Calculated properties

Q: What does r²SCAN-D4//ωB97X-D3(BJ) give for the gas-phase dissociative ionization e⁻ + Mo(allyl)(CO)2 → Mo(allyl)(CO) + CO⁺ + 2 e⁻ (remark: not checked against measurements; a ground state's spin is unsure)?
A: The thermodynamic energy threshold E_thr at 0 K is 15.87 eV.

Task: estimate the PBEsol ΔSCF on r²SCAN geometries result for a Ti atom (bonded to 6 N at 2.10 to 2.14 Å; 4.2 Å into the electrode from the electrode's outer plane) in a stack of TiN(001)/amorphous Ta2O5/TiN(001) (remark: atoms' shifts narrowly missed their lab check; one small model of the interface).
Answer: Ti 2p3/2 CEBE (zero at EF, scale calibrated to one measured line) 455.55 eV, ΔBE (Ti 2p, vs. electrode-interior mean) -0.01 eV, initial-state component of the titanium 2p chemical shift from the mean peak position inside the electrode -0.01 eV and Ti 2p final-state shift (screening part only) relative to the electrode-interior mean 0.00 eV

Q: What does transition-state theory on optB88-vdW//r²SCAN+rVV10 give for bis(cyclopentadienyl)cobalt adsorbed on a full inhibitor layer of (dimethylamino)trimethylsilane (bound by SiMe3(NMe2) → SiC5H14N* + ½ H2; 2.0 per nm²), less one molecule per cell, on clean Co(0001) (supercell area of 1.47 nm²) (remark: not checked against measurements; with estimated vibrations)?
A: The molecular desorption activation energy from the local Arrhenius slope at 250 °C is 1.25 eV, the log10 k_des (k_des in s⁻¹) for desorption of the intact molecule at 150 °C is 1.6, the log10 k_des (k_des in s⁻¹) for desorption of the intact molecule at 250 °C is 4.5 and the log10 k_des (k_des in s⁻¹) for desorption of the intact molecule at 350 °C is 6.4.

Q: What does r²SCAN+rVV10 give for a shorted capacitor of polar (Pca21) HfO2 (001) between SrO-ended SrVO3(001) electrodes (8 cation planes thick, cubic perovskite SrVO3 strained to fit the film, abrupt single-domain model, polarization counted from cubic fluorite) (remark: not checked against measurements; the electrode is strained by up to 7.2%; sensitive to spin)?
A: The displacement field D in the middle of the film is 63.7 μC/cm2.

Task: estimate the DFT (r2SCAN) result for zinc blende Al0.67Sc0.33N with La on 12.5% of the cation sites (stress-free, one quasi-random Al26Sc16La6N48 cell) (remark: not checked against measurements).
Answer: unit-cell edge length a 4.679 Å

Q: What does r²SCAN ΔSCF give for a C–Si defect pair (C_O–Si_Al) in sapphire (aluminum(III) oxide) (charge -1, atom: Si with 1 C at 1.72 Å and 5 O at 1.80 to 2.06 Å, part of the defect) (remark: such values missed their lab check; the frozen core may make Si's shifts 10 to 20% too large)?
A: The ΔEB(Si 2p) relative to Si_Al (q = +1) is -2.50 eV, the initial-state term of ΔEB(Si 2p) (reference: Si on the Al site, defect charge +1) is -2.24 eV and the final-state screening term in ΔEB(Si 2p) relative to Si_Al(q = +1) is -0.26 eV.

Task: estimate the LAK ΔSCF on r²SCAN geometries result for a Zn atom (with a share of the trapped electrons; neighbours O at 2.01, 2.01 and 2.22 Å; nearest metal Ga at 2.48 Å; 3.75 Å from the defect) at interstitial H (charge -1; as a hydroxyl; nearest metals Ga at 2.4 Å, Ga at 2.5 Å, Zn at 2.8 Å, Ga at 2.9 Å and Ga at 3.1 Å) in InGaZnO4 in the amorphous state (remark: not checked against measurements; a learned potential made the glass; metals trap two of the electrons, and in HSE06 such forms are almost never as stable as charge +1; without the cell's charged background, about 0.2 eV higher per unit of positive charge).
Answer: Zn 2p binding energy relative to the average for zinc in the defect-free film 0.07 eV

Q: What does r²SCAN + Landauer transport give for Cu at the Σ7(321)[-111] symmetric tilt GB in fcc Rh (on Rh sites, solute coverage 1.23 atoms/nm²) (remark: this method missed its lab check on pure metals' clean boundaries; may not be converged)?
A: The increase in resistance-area product over the clean boundary is -0.015 fΩ m², the specific resistance (resistance × area) is 0.488 fΩ m², the ⟨R⟩, average electron reflection probability is 53.0 % and the ballistic Landauer conductance per unit area is 1.086 ×10¹⁵ S/m².

Q: What does transition-state theory on rev-vdW-DF2//r²SCAN+rVV10 give for (cyclopentadienyl)tris(dimethylamido)hafnium adsorbed on a full inhibitor layer of butylphosphonic acid (bound by BuPO3H2 → PC4H10O3* + ½ H2; 5.7 per nm²) on clean Ru(0001) (supercell area of 1.57 nm²) (remark: not checked against measurements; the reference layer relaxed to a lower form; with estimated vibrations)?
A: The log10 k_des (k_des in s⁻¹) for desorption of the intact molecule at 150 °C is 12.4.

Q: What does RPBE//rev-vdW-DF2 give for the reaction SiBr2CH3* → CH3* + SiBr2* on Si-terminated TaSi2(10-12)?
A: The intrinsic activation energy of the surface step, from the adsorbed reactant is 0.82 eV.

Q: What does PBEsol on rescaled r²SCAN geometries give for a free-standing 1.17 nm diameter [100] nanowire of RuAl in Pm-3m (24 atoms per repeat, as Al12Ru12) (remark: this method missed its lab check on elements' work functions)?
A: The WF is 4.51 eV.

Task: estimate the binary-encounter-Bethe (BEB) theory on Hartree-Fock orbitals with an ωB97M-V threshold result for gaseous WCp(CO)2 (name: dicarbonyl(cyclopentadienyl)tungsten) (remark: not checked against measurements; Hartree-Fock's electronic state may differ from DFT's; a ground state's spin is unsure).
Answer: peak electron-impact total ionization cross section (TICS) 20.6 Å² and position of the maximum in the electron ionisation cross-section 78 eV

Task: estimate the rev-vdW-DF2 result for fluorine diffusion toward the stepped Mo(321) surface from below (fluorine at 1.8 atoms per nm², moving from its lowest energy minimum at depths of 2.15 to 4.3 Å to its lowest at depths up to 2.15 Å) (remark: not checked against measurements).
Answer: zero-point-exclusive overall barrier height 0.25 eV, zero-point vibrational energy (ZPVE) correction to the barrier height -0.03 eV and frequency factor at 300 °C 7.9e+12 s⁻¹

Task: estimate the DFT (r2SCAN) result for an O atom (bonded to 1 In and 2 Ga; 3.78 Å from the defect) at interstitial H (charge +1; as a hydroxyl; nearest metals Ga at 2.4 Å, In at 2.6 Å, Ga at 2.9 Å, In at 3.0 Å and In at 3.2 Å) in amorphous In-Ga oxide (In:Ga = 1:1) (remark: not checked against measurements; a learned potential made the glass; without the cell's charged background, about 0.2 eV higher per unit of positive charge; with the core hole its sign may differ).
Answer: initial-state oxygen 1s core-electron binding energy minus its mean value in the film without defects 0.12 eV and defect-induced initial-state shift in the O 1s binding energy of the same atom 0.02 eV

Q: What does LAK give for LaPtGe in I41md (r2SCAN-relaxed structure)?
A: The ballistic-limit conductance per cross-sectional area, current crossing the (001) plane is 0.255 ×10¹⁵ S/m², the ballistic-limit conductance per cross-sectional area, current crossing the (100) plane is 0.328 ×10¹⁵ S/m², the ballistic-limit conductance per cross-sectional area, current crossing the (110) plane is 0.375 ×10¹⁵ S/m², the ballistic-limit conductance per cross-sectional area, current crossing the (101) plane is 0.330 ×10¹⁵ S/m² and the ballistic-limit conductance per cross-sectional area, current crossing the (111) plane is 0.373 ×10¹⁵ S/m².

Task: estimate the ωB97X-D3(BJ) result for gaseous GeS2⁻ (doublet, anion of: germanium disulfide).
Answer: harmonic wavenumber of normal mode 1 of 3 in order of increasing frequency 160 cm⁻¹, harmonic wavenumber of normal mode 2 of 3 in order of increasing frequency 454 cm⁻¹ and harmonic wavenumber of normal mode 3 of 3 in order of increasing frequency 517 cm⁻¹